Simulation summary

hybrid DFT (HSE06) run on O dangling bond (backed by one Si) with added CH3 near the interface of SiO2 on the polar faces of 4H-SiC, 3.3 Å into the amorphous SiO2 from interface 1, the Si face, (0001), of 4H-SiC against SiO2 (remark: one site in one model; this method missed its lab check) finished: isotropic part of the C-13 hyperfine tensor on the atom with the most spin, charge state +1 = 93.2 MHz